First-principles data

A germanium-for-arsenic substitution in zinc-blende GaAs (in the growth that favours it most, with chemical potentials relative to the elements of 0 eV for Ge and -0.9 eV for As) was studied in r2SCAN with HSE06 band edges (remark: not checked against measurements), where its formation energy with Fermi level at valence band top (charge 0) equals 0.70 eV, its formation energy with Fermi level at valence band top (charge -1) equals 0.82 eV and its formation energy with Fermi level in mid gap equals 0.14 eV. An N atom (bonded to 2 C and Si) of intact adsorbed SiH(NMe2)3 on bare AlN(101̄0) surface (coverage 1.08 per nm²) was studied in r2SCAN on r2SCAN+rVV10 geometries (remark: at best metastable, as a reacted form is lower), where its Bader charge of N (ground state) equals -1.57 e, its Bader charge of N (with the core hole, counting its charge) equals -1.34 e and its adsorbate's gain of Bader electrons with the core hole (which overstates the charge transfer) equals 0.15. lanthanum interstitial in amorphous AlN (charge +1, mean over cells) was studied in DFT-r2SCAN (remark: not checked against measurements; a learned potential made the glass; a lower path may be missing), where its barrier to migrate 10 Å from its lowest site equals 4.91 eV. the Σ51 (117)[1-10] symmetric tilt grain boundary in rock-salt TiC was studied in DFT-r2SCAN (remark: not checked against measurements), where its work of separation to the crystal's plain, relaxed faces equals 3.51 J/m² and its work of cleaving the perfect crystal on the boundary's planes equals 5.53 J/m². Within HSE06-D3(BJ)//r2SCAN+rVV10, the etch step (*Si)2(*SiH)Si(OH) + HF(g) + HF(g) → (*Si)2(*SiH)SiF + HF(g) + H2O(g) (HF replacing OH, with a second HF as the proton's relay) on Si(100) 2×1 with each dimer OH-capped on one atom and H-capped on the other, the OH-capped atoms all on the same side of the row (1.18 nm² cell) (remark: not checked against measurements) is found to have a co-adsorption energy of both molecules before reaction (negative if bound) of -1.10 eV, a reaction energy (from the separated reactants to the separated products) of -0.30 eV, a reaction energy (from the separated reactants to the adsorbed products, before desorption) of -1.10 eV and a desorption energy of both gaseous products of 0.80 eV. PhSH adsorbed on bare θ-TaN(0001), ending in Ta (coverage 1.12 per nm², intact) was studied in rev-vdW-DF2 (remark: the same calculation in r2SCAN+rVV10 missed its lab check; the surface is metastable, as it has a lower form; at best metastable, as a reacted form is lower in r2SCAN+rVV10), where its adsorption energy (negative if bound) equals -4.34 eV. the aqueous equilibrium [Fe(CN)2(H2O)4]⁺ + CN⁻ ⇌ [Fe(CN)3(H2O)3] + H2O (ligand, in any protonation state: cyanide) was studied in PBE0-D3(BJ)/SMD//B3LYP-D4 with no outer waters (remark: the same calculation in ωB97M-V/SMD missed its lab check; the method's mean absolute error on like measurements is 8.8 log units), where its log10 of the binding constant at 25 °C equals 14.5. cubic (B1) AlN with 12.5% Zn on the cation sublattice and 4.17% compensating vacancies on the N sublattice (stress-free, one quasi-random Al42Zn6N46 cell) was studied in DFT-PBEsol (remark: not checked against measurements), where its lattice constant a equals 4.085 Å. Within r2SCAN+rVV10//rev-vdW-DF2, H loss from SiH₂I₂* to form SiHI₂* and H* on the Si-terminated (111) facet of C54-type TiSi₂ already bearing 17.6 Ti adatoms per nm² (1.36 nm² cell) (remark: the same calculation in rev-vdW-DF2 missed its lab check on clean surfaces' barriers; no saddle, as the path falls straight to the products; a reactant or product has no intact minimum; further bonds break past the saddle) is found to have an energy of the proposed path's top relative to the gas-phase reactant of -4.66 eV. Within r2SCAN+rVV10, HfCl4 adsorbed on a full inhibitor layer of pyridine (bound by pyridine → C5H4N* + ½ H2; 4.6 per nm²), less one molecule per cell, on bare Mo(110) (1.54 nm² cell) (remark: not checked against measurements; the inhibitors move aside, over an unknown barrier) is found to have a molecular adsorption energy (negative if bound) of -1.49 eV. An O vacancy holding one H (charge 0; as H on metal; the missing O was bonded to 1 In, 1 Ga and 1 Zn; nearest metals Ga at 1.8 Å, In at 2.0 Å, Zn at 2.5 Å, Zn at 2.8 Å and Ga at 3.6 Å) in InGaZnO₄ in the amorphous state was studied in LAK on r2SCAN geometries (remark: not checked against measurements; a learned potential made the glass; it may ionize in a larger cell; this form is never the stable one in HSE06), where its standard deviation of the whole ESR pattern from In, Ga and H hyperfine splittings equals 617.6 mT, its standard deviation of the whole ESR pattern from In, Ga and H hyperfine splittings (without the nucleus that adds most) equals 14.7 mT and its participation ratio of the spin (as a share of a cell of about 170 atoms) equals 0.028. a vacuum-separated Hf₀.₅Zr₀.₅O₂ (001) slab containing 6 cation planes and constructed from the tetragonal structure (space group P42/nmc) (indexed on a 3.6 × 3.6 × 5.2 Å cell, Hf and Zr in alternate planes, with 1 NH3 taken up on each face per 26 Å² cell) was studied in PBEsol on r2SCAN+rVV10 geometries (remark: not checked against measurements), where its energy of the crystal that it was cut from relative to the bulk monoclinic (P21/c) phase equals 106.7 meV per cation. The reaction C3H4F3S* + H* → CF3C2H4SH at a full inhibitor layer of CF3C2H4SH (bound by CF3C2H4SH + OH* → C3H4SF3* + H2O; 2.7 per nm²) on amorphous Al2O3 with 7.2 OH per nm² (1.11 nm² cell) was studied in optB88-vdW//r2SCAN+rVV10 (remark: r2SCAN+rVV10 missed its lab check on layers' densities and losses; one patch of a glass that a learned potential made; the slab has a lower form), where its activation barrier equals 0.20 eV, its reaction energy (to the adsorbed products) equals 0.16 eV, its reaction energy (to the separated products) equals 1.33 eV and its desorption energy of the gaseous product equals 1.17 eV. dissociative electron ionisation of an isolated AlOF₂ molecule giving neutral AlOF, F⁺ and 2 outgoing electrons was studied in B2GP-PLYP-D3(BJ)//ωB97X-D3(BJ) (remark: not checked against measurements), where its thermochemical threshold energy at 0 K equals 22.22 eV. Within r2SCAN+rVV10//rev-vdW-DF2, Al/Ir-terminated IrAl(110) with adsorbed PF (remark: the same calculation in rev-vdW-DF2 missed its lab check; an adsorbate has partly split) is found to have a formation energy (against HF(g), PH3(g) and H2(g)) of -2.11 eV. the tetragonal P42/nmc phase of Hf₀.₅Zr₀.₅O₂ with La (3.12% of cation sites) and Y (3.12% of cation sites), charge-balanced by vacancies on 1.56% of the O sublattice (stress-free, one quasi-random Hf15Zr15LaYO63 cell) was studied in r2SCAN+rVV10 (remark: the tetragonal cell is distorted, and is tetragonal only on average), where its effective coordination number of Y equals 7.8, its mean bond length of Y equals 2.315 Å, its effective coordination number of O equals 3.4 and its mean bond length of O equals 2.149 Å. Within harmonic transition-state theory on r2SCAN+rVV10//rev-vdW-DF2, the dissociation of adsorbed N(CH₃)₃ into adsorbed CH₃N(CH₂)CH₃ and H on the Al/Sc-terminated Al₃Sc(111) surface (remark: the same calculation in rev-vdW-DF2 missed its lab check on barriers) is found to have a log10 of the forward rate constant in s⁻¹ (200 °C) of 0.7, a log10 of the forward rate constant in s⁻¹ (300 °C) of 2.8, a log10 of the forward rate constant in s⁻¹ (400 °C) of 4.4, a log10 of the backward rate constant in s⁻¹ (300 °C, per site at unit coverages) of 1.7 and a log10 of the reaction probability per collision from the gas (300 °C) of -4.7. Within CCSD(T)//ωB97X-D3(BJ), the gas-phase dissociative electron attachment e⁻ + Ti(NMe2) → Ti⁻ + NMe2 (remark: not checked against measurements; a ground state's spin is unsure) is found to have a thermochemical threshold energy at 0 K of 2.92 eV. Within r2SCAN+rVV10, the etch step (*NH)(*O)2SiF + H(g) → (*O)2SiHF + *NH• (H• breaking the Si-N back bond, from the Si side; NH in place of one of the site's O neighbours) on α-cristobalite SiO₂(101) with 4.9 ≡Si-OH per nm² (one OH per surface Si bearing it) (1.63 nm² cell) (remark: not checked against measurements) is found to have an adsorption energy before reaction (negative if bound) of -0.08 eV. Within ωB97M-V//ωB97X-D3(BJ), the gas-phase dissociation VMe3⁺ (rearranged) → VMe2⁺ (rearranged) + CH3 (remark: not checked against measurements) is found to have a dissociation energy at 0 K of 2.23 eV. Within DFT-PBEsol, P substituting for Al at the coincidence interface of Al-terminated θ-CuAl2(001) with TiN(001) (one solute atom per 0.72 nm², matched at 1:4 surface cells, rotated by 0°, TiN strained by 0.3% and 0.3%) (remark: the same calculation in r2SCAN missed its lab check; an idealized interface, with no sites tried inside the TiN) is found to have a Rice-Wang change in the work of separation per solute atom (negative if embrittling) (solute on the TiN fracture surface) of 0.56 eV. the gas-phase reaction TeMe(OMe) → TeMe + OMe was studied in a collision-limit estimate on CCSD(T)//PBE0-D3(BJ) (remark: not checked against measurements; spin-orbit coupling is treated only roughly), where its log10 of an upper bound on the high-pressure rate constant in s⁻¹ (200 °C) equals -5.9, its log10 of an upper bound on the high-pressure rate constant in s⁻¹ (300 °C) equals -1.8 and its log10 of an upper bound on the high-pressure rate constant in s⁻¹ (400 °C) equals 1.1. [HfCl₆]²⁻(aq) (octahedral, singlet) was studied in ωB97M-V/SMD//B3LYP-D4 with no outer waters, where its HOMO energy equals -9.666 eV, its LUMO energy (may be a diffuse state) equals 0.627 eV, its continuum solvation energy equals -652.5 kJ/mol and its dipole moment (about the center of mass) equals 0.01 D. Within r2SCAN on r2SCAN+rVV10 geometries, a surface Hf atom (bonded to 6 O, and to Cl of the adsorbate; 1.1 Å below the adsorbate-free surface's top heavy atom) beside reacted SiMe3Cl (split into C3H9Si (on O) and Cl (on Hf)) on hydroxylated monoclinic HfO2(001), with 7.6 bridging OH per nm² (coverage 0.95 per nm²) (remark: other products may be lower) is found to have a Bader charge of Hf (ground state) of 2.63 e and a Bader charge of Hf (with the core hole, counting its charge) of 2.76 e. Within PBE0-D3(BJ)//ωB97X-D3(BJ), gaseous AlCl2(OCH2CF3) (name: dichloro(2,2,2-trifluoroethoxo)aluminium) (remark: not checked against measurements) is found to have a vertical ionization energy of 10.74 eV, an adiabatic ionization energy of 10.31 eV, an adiabatic electron affinity of 1.30 eV and an anion vertical detachment energy of 2.96 eV. Within RPBE on rescaled rev-vdW-DF2 geometries, Ti substituting for one Ru atom at a depth of 0.7 Å in Ru(101̄0) (remark: the same calculation in rev-vdW-DF2 missed its lab check on pure metals) is found to have a substitution energy (Ti taken from solid Ti, Ru returned to solid Ru) of -1.47 eV and a segregation energy (from the like site 4.6 Å deep, negative if this site is favored) of -0.43 eV. the gas-phase dissociation InBr3(thf) → InBr2(thf) + Br (thf: tetrahydrofuran) was studied in B2GP-PLYP-D3(BJ)//ωB97X-D3(BJ) (remark: not checked against measurements), where its bond dissociation energy at 0 K equals 3.45 eV. Within ωB97M-V without VV10//ωB97X-D3(BJ), gaseous GeF2(NH2)2 (name: diaminodifluorogermane) (remark: not checked against measurements) is found to have a mean static electronic polarizability of 6.79 Å³. the gas-phase reaction Ga(vinyl)3 → GaH(vinyl)2 + C2H2 was studied in CCSD(T)//PBE0-D3(BJ) (remark: not checked against measurements), where its activation enthalpy at 298 K (one step) equals 222.5 kJ/mol. An inhibitor layer of dichlorodimethylsilane (bound by SiMe2Cl2 → SiC2H6Cl* + Cl*) on bare TiN(100) surface (1.78 nm² cell) was studied in r2SCAN+rVV10 (remark: this method missed its lab check on layers' densities and losses; its electronic state is in doubt), where its saturation coverage (until sites run out or further molecules gain over 0.5 eV less than the first) equals 1.7 molecules per nm². Within r2SCAN + Landauer transport, the fcc Ir(111) / 7 atomic planes of N-terminated WC-type TaN(0001) / fcc Ir(111) junction (listed from the bottom up, matched at 16:13:16 surface cells, strained by up to 1.8%, each crystal's close-packed rows turned from the last one's by 14° then 14°, the two leads twinned) (remark: this method missed its lab check on sharp joins of pure metals; an idealized interface) is found to have a specific resistance of 12.4 fΩ m², a mean electron reflection probability of 95.9 % and a Landauer conductance per area of 0.07738 ×10¹⁵ S/m². Within rev-vdW-DF2, *Al(CH₃)₂ClI → *Al(CH₃)₂I + *Cl on Al₃Ta(110) (Al-terminated) (remark: this method puts whole depositions too far uphill) is found to have a reaction energy (each species adsorbed separately) of -0.20 eV.